At the r2SCAN+rVV10 level, KNaSb(AsF6)F4 (P1) shows a formation energy from the elements of -2.7 eV per atom.

According to r2SCAN, the Cu3Au-type MnPt3 (1 1 1) surface has an E_ad of H using r²SCAN of -0.57 eV, an E_ad of S using r²SCAN of -1.60 eV and a difference in adsorption energies (H minus S) at the r²SCAN level of 1.02 eV.

According to HSE06, ZnGeI4 (Cmcm) has a computed E_gap of 2.4 eV.

At the r2SCAN level, Be2B2O5 (C2/c) shows a Wulff-averaged surface energy of 0.57 J m⁻², a percentage area of the main crystallographic form in the equilibrium habit of 49 %, a particle flatness (Wulff model) of 2.42, a Wulff shape elongation of 1.1, a particle sphericity from the Wulff construction of 0.78 and a nanoparticle formation energy (size 5 nm) of -2.647 eV per atom.

At the r2SCAN+rVV10 level, MgIn3 (Pm-3m) shows a magnetization M of 0.0 μ_B/atom.

At the r2SCAN level, Mo4Co3 (P6/mmm) shows a formation energy from the elements of 0.1 eV per atom.

According to HSE06, Cu2MgTe2 (R-3m) has a computed E_gap of 1.6 eV.

At the r2SCAN+rVV10 level, Ac2MgSiN4 (I-4) shows a bulk modulus B of 125 GPa.

According to r2SCAN, SrLa2Al2TiO9 (P3c1) has a modulus of rigidity of 112 GPa and a Young's modulus of 282 GPa.

According to r2SCAN+U, LiMg7GeV15O32 (R3) has a modulus of rigidity of 69 GPa and a Young's modulus of 181 GPa.

At the the study of doping limits (r2SCAN+rVV10, against HSE06's band edges) level, ZnAlPSe (R3m) shows an n-type Fermi-level pinning position below the conduction band edge of 0.60 eV, a Fermi-level limit for hole doping, measured upward from the top of the valence band of 0.64 eV and a doping limit (lesser of n-type and p-type) of 0.60 eV.

According to r2SCAN, In5Al7N7 (indium aluminum nitride) (Cm) has a magnetization M of 0.0 μ_B/atom.